Calculated properties

OsLa6I10 in No. 2
functional: r2SCAN+rVV10
formation enthalpy: -1.52 eV/atom

TiCr5Ga2 in P-4m2
functional: r²SCAN
formation enthalpy: -0.06 eV/atom